W2Si (space group No. 162) ((0001) in-plane biaxial strain of +2%) was studied in LDA, where its 589 nm reflectivity equals 52.34 %, its refractive index at a wavelength of 589 nm equals 4.759, its k at 589 nm equals 2.603, its refractive index at a wavelength of 193 nm equals 1.485 and its k at 193 nm equals 2.819.
Mg7FeO8 (space group P4/mmm) was studied in OFR2, where its magnetic moment per atom equals 0.25 μ_B/atom.
InAlNAs (space group Pmm2) was studied in r2SCAN, where its calculated bandgap energy equals 0.00 eV.
Within r2SCAN, Ta3Ni4 (space group I4/mmm) is found to have a ΔHf of -0.27 eV/atom.